Calculated properties

| compound | space group | functional | result | measured |
|---|---|---|---|---|
| VPd2Zn | P4/mmm | LDA | density of electronic states g(E) within roughly 0.2 eV on either side of the Fermi level 0.565 states/eV per atom; Fermi velocity averaged over the Fermi surface 4.361 10⁵ m/s | - |
| Al5P3NSb | R3m | GGA-PBEsol | density of electronic states g(E) within roughly 0.2 eV on either side of the Fermi level 0.082 states/eV per atom | - |
| TiReSSe₃ | P3m1, no. 156 | BEEF-vdW | density of electronic states g(E) within roughly 0.2 eV on either side of the Fermi level 0.647 states/eV per atom; spin polarization near E_F 41.73 %; maximum spin magnetic moment on a single atom 0.332 μB | - |
| L12-ordered Fe₃Pt | - | r2SCAN+SOC | density of electronic states g(E) within roughly 0.2 eV on either side of the Fermi level 0.968 states/eV per atom; maximum spin magnetic moment on a single atom 3.058 μB; largest magnitude of the atomic orbital moment μ_L 0.086 μB | ordered moment = 2.7 μB (Cu3Au type, for Fe, 4.2 K, atomically ordered) |